* Ga5O12Pr3 garnet: r2SCAN (on a learned potential's structures, which DFT didn't relax again where its forces were small, with any size correction from that potential's own relaxations) Em (Cu_i, lowest-barrier path) 0.429 eV
* olivine magnesium orthogermanate, ion: Cu, by: interstitial, directions: 1: r2SCAN (on a learned potential's structures, which DFT didn't relax again where its forces were small, with any size correction from that potential's own relaxations) Em (Cu_i, lowest-barrier path) 1.078 eV
* TiGe2O6 (P42/mnm), ion: Cu, by: interstitial, directions: 1: r2SCAN (on a learned potential's structures, which DFT didn't relax again where its forces were small, with any size correction from that potential's own relaxations) Em (Cu_i, lowest-barrier path) 0.615 eV
* V6O13 (C2/m): r2SCAN+U (on a learned potential's structures, which DFT didn't relax again where its forces were small, with any size correction from that potential's own relaxations) (remark: here with no correction for the supercell's size) Em (Cu_i, lowest-barrier path) 0.317 eV
* cubic STO (Pm-3m): r2SCAN (on a learned potential's structures, which DFT didn't relax again where its forces were small, with any size correction from that potential's own relaxations) Em (Cu_i, lowest-barrier path) 1.136 eV
* Ruddlesden-Popper Ca4O10Ti3: r2SCAN (on a learned potential's structures, which DFT didn't relax again where its forces were small, with any size correction from that potential's own relaxations) Em (Cu_i, lowest-barrier path) 0.331 eV
* GeN3P (P2_1): r2SCAN (on a learned potential's structures, which DFT didn't relax again where its forces were small, with any size correction from that potential's own relaxations) Em (Cu_i, lowest-barrier path) 0.396 eV
* FFeNaO4S (C2/c): r2SCAN+U (on a learned potential's structures, which DFT didn't relax again where its forces were small, with any size correction from that potential's own relaxations) Em (Cu_i, lowest-barrier path) 0.316 eV
* FeLi2O12ScSi4 (C2): r2SCAN+U (on a learned potential's structures, which DFT didn't relax again where its forces were small, with any size correction from that potential's own relaxations) Em (Cu_i, lowest-barrier path) 0.701 eV
* calcite (calcium carbonate): r2SCAN (on a learned potential's structures, which DFT didn't relax again where its forces were small, with any size correction from that potential's own relaxations) Em (Cu_i, lowest-barrier path) 0.39 eV
* Ga2O5Sr2 (Pbca), ion: Cu, by: interstitial, directions: 1: r2SCAN (on a learned potential's structures, which DFT didn't relax again where its forces were small, with any size correction from that potential's own relaxations) (remark: here with no correction for the supercell's size) Em (Cu_i, lowest-barrier path) 1.589 eV
* β-yttrium pyrosilicate, ion: Cu, by: interstitial, directions: 1: r2SCAN (on a learned potential's structures, which DFT didn't relax again where its forces were small, with any size correction from that potential's own relaxations) Em (Cu_i, lowest-barrier path) 0.389 eV
* orthorhombic calcium zirconium oxide: r2SCAN (on a learned potential's structures, which DFT didn't relax again where its forces were small, with any size correction from that potential's own relaxations) Em (Cu_i, lowest-barrier path) 0.475 eV
* orthorhombic LaScO3 (Pnma): r2SCAN (on a learned potential's structures, which DFT didn't relax again where its forces were small, with any size correction from that potential's own relaxations) Em (Cu_i, lowest-barrier path) 0.408 eV
* double perovskite barium indium niobate: r2SCAN (on a learned potential's structures, which DFT didn't relax again where its forces were small, with any size correction from that potential's own relaxations) Em (Cu_i, lowest-barrier path) 0.977 eV
* lanthanum dititanate pyrochlore, ion: Cu, by: interstitial, directions: 1: r2SCAN (on a learned potential's structures, which DFT didn't relax again where its forces were small, with any size correction from that potential's own relaxations) Em (Cu_i, lowest-barrier path) 1.62 eV
* high-temperature barium metasilicate: r2SCAN (on a learned potential's structures, which DFT didn't relax again where its forces were small, with any size correction from that potential's own relaxations) Em (Cu_i, lowest-barrier path) 0.216 eV
* tantalum borate (TaBO4) (I4_1/amd): r2SCAN (on a learned potential's structures, which DFT didn't relax again where its forces were small, with any size correction from that potential's own relaxations) Em (Cu_i, lowest-barrier path) 0.064 eV
* La2O5Zn2 (Pnma): r2SCAN (on a learned potential's structures, which DFT didn't relax again where its forces were small, with any size correction from that potential's own relaxations) Em (Cu_i, lowest-barrier path) 0.532 eV
* N3TaZn2 (Cmc2_1): r2SCAN (on a learned potential's structures, which DFT didn't relax again where its forces were small, with any size correction from that potential's own relaxations) Em (Cu_i, lowest-barrier path) 0.246 eV